Computed values

RuFeYSi2 [I-4m2], Mössbauer signal from 99Ru nuclei; r2SCAN; δIS (Ru, rel. to Ru metal) -0.25 mm/s; eQV_zz(Ru) 0.06 mm/s; electric field gradient Vzz at Ru 0.77 ×10²¹ V/m²; ηQ(Ru) 0.72
Ti4Mn3Ru [P4/mmm], 99Ru Mössbauer spectrum; r2SCAN; δIS (Ru, rel. to Ru metal) 0.07 mm/s; eQV_zz(Ru) 0.01 mm/s
GaRhRuZr [F-43m], Mössbauer signal from 99Ru nuclei; r2SCAN; δIS (Ru, rel. to Ru metal) -0.51 mm/s; eQV_zz(Ru) 0.00 mm/s
Ru2AuAl3 [Cmmm], 99Ru Mössbauer spectrum; r2SCAN; δIS (Ru, rel. to Ru metal) -0.53 mm/s; eQV_zz(Ru) 0.04 mm/s; electric field gradient Vzz at Ru 0.51 ×10²¹ V/m²; ηQ(Ru) 0.56